DFT results

Within r2SCAN+D3, amorphous S0.4Ge0.32As0.14Sb0.14 (remark: a learned potential made the glass) is found to have a formation energy of -0.109 eV/atom.
Within r2SCAN+D3, amorphous Ge25Ga15Si5S55 (remark: a learned potential made the glass) is found to have a formation energy of -0.431 eV/atom.